Calculated properties

compound, space group, case, method, remark, result
Ba₂AuO₂I, "R3̄m, no. 166", "(112̄0) surface plane, 6.5 Å thick film", revTPSS, -, electron affinity χ 1.73 eV
CaRh₂B₂, "Fddd, no. 70", "(010) surface plane, 6.9 Å thick film", MACE-MPA-0 (machine-learned potential), -, γ_surf 1.62 J/m²
Ra₂CaWO₆, "Fm3̄m, no. 225", -, PBEsol, -, electron effective mass 0.74 m0
Ti₃WCo₂, "P4/mmm, no. 123", "neutral vacancy on the titanium sublattice (V_Ti) (14-fold site), 24-site supercell, all Δμ = 0 relative to the elemental phases", PBEsol, -, ΔE_f 3.47 eV
GaGeSb, P-3m1, "neutral Ge vacancy, 24-atom cell", HSE12, -, electronic density of states near the Fermi level (within about 0.4 eV) 0.164 states/eV per atom
Cu₂HgSnS₄, "Pmn2₁, no. 31", -, PBEsol, -, formation energy -0.34 eV atom⁻¹
BeZnTe₂, "I4̄2d, no. 122", "gallium dopant on a zinc site (Ga_Zn), on 1 of 8 sublattice sites", M08-HX, doubtful, total spin magnetic moment of the cell 0.500 Bohr magnetons; maximum site-projected spin moment 0.152 Bohr magnetons
Cd4FeOSe4, I-4, "neutral Cd vacancy, 30-atom cell", r²SCAN+rVV10, -, electronic density of states near the Fermi level (within about 0.4 eV) 0.211 states/eV per atom; spin polarization P close to the Fermi level -98.10 %; total spin magnetic moment of the cell 14.01 Bohr magnetons; maximum site-projected spin moment 3.712 Bohr magnetons
MoPt, "Pmma, no. 51", "(110) surface plane, 8.1 Å thick film", PBEsol, -, work function Φ 4.62 eV
tantalum pentoxide, "Pmmn, no. 59", "aluminum dopant on a tantalum site (Al_Ta), 25% Al substitution", PBEsol, "doubtful: the moment doesn't fit the electron count, so bands are partly filled on this k-mesh", total spin magnetic moment of the cell 1.738 Bohr magnetons; maximum site-projected spin moment 0.902 Bohr magnetons
AgBC4N4, P-43m, "Sc substituting for Ag, 1 in 4", HSE06, -, calculated max. energy gap near E_F 4.460 eV; calculated HOMO-LUMO energy gap ΔE_HL 1.005 eV; total spin magnetic moment of the cell 2 Bohr magnetons; maximum site-projected spin moment 0.635 Bohr magnetons
Co₂NiAl₅, "I4mm, no. 107", "(100) surface plane, 4.0 Å thick film", HSE12, -, electronic density of states near the Fermi level (within about 0.2 eV) 0.233 states/eV per atom
LiFeSn₂O₆, "C2/c, no. 15", -, LDA+U, not the ground state, electron effective mass 0.44 m0
AgCu₄Zn₅, "P4/mmm, no. 123", "(110) surface plane, 6.0 Å thick film", HSE06, -, calculated band-gap energy 0.00 eV
Sn₂Te₃, "R3̄m, no. 166", "bromine dopant on a tellurium site (Br_Te) (3-fold site), on 1 of 21 sublattice sites", HSE06, -, electronic density of states near the Fermi level (within about 0.4 eV) 0.406 states/eV per atom
MgCdSi₂P₄, "I4̄, no. 82", "mercury dopant on a cadmium site (Hg_Cd), on 1 of 4 sublattice sites", r²SCAN, -, cell length a 5.692 Å; unit cell dimension c 10.36 Å; mean distance between the dopant and its 4 nearest neighbours 2.575 Å; lattice volume change on a per-atom basis -0.046 %
eta2-AlCu, "C2/m, no. 12", "palladium dopant on an aluminum site (Pd_Al) (next to 5 Al and 6 Cu), on 1 of 15 sublattice sites", HISS, -, electronic density of states near the Fermi level (within about 0.4 eV) 0.179 states/eV per atom
Y₈InSn₅, "I4̄, no. 82", "neutral yttrium-on-tin antisite defect (Y_Sn) (site 2 of 2), 28-site supercell, all Δμ = 0 relative to the elemental phases", PBEsol, -, ΔE_f 3.33 eV
MoReS₃Se, "Pmm2, no. 25", "bismuth dopant on a rhenium site (Bi_Re) (next to 4 S and 2 Se), on 1 of 4 sublattice sites", r²SCAN, doubtful: it includes the strain energy of another functional's geometry, substitutional energy 2.88 eV
Cs₂AgRhF₆, "Fm3̄m, no. 225", -, PBEsol, -, shear modulus (VRH average) 16.35 GPa; Young's modulus E in the Hill approximation 44.41 GPa; c11 74.13 GPa; c12 41.07 GPa; c44 16.23 GPa
V₄WSn, "Cmmm, no. 65", -, r²SCAN, -, mean W–neighbor distance (8 nearest neighbors) 2.688 Å
LaRhNiSnSb, P4/nmm, "(100) surface, 8.8 Å film", r²SCAN+rVV10, doubtful, electronic density of states near the Fermi level (within about 0.2 eV) 0.508 states/eV per atom
SrCa2PdAl3Ge2, Amm2, -, PBEsol, -, electronic density of states near the Fermi level (within about 0.4 eV) 0.405 states/eV per atom; shear modulus (VRH average) 46.48 GPa; Young's modulus E in the Hill approximation 113.2 GPa; Γ-point frequency of the computational cell's topmost phonon branch 309.6 1/cm; Ca₃PdAl₃Ge₂–Sr₃PdAl₃Ge₂ mixing energy (P6̄2m endmembers as reference) 5.373 meV per atom; polycrystalline Poisson's ratio ν (Hill average) 0.217
Sc3PTe, P21/m, "(010) surface, 5.8 Å film", PBEsol, -, γ_surf 1.36 J/m²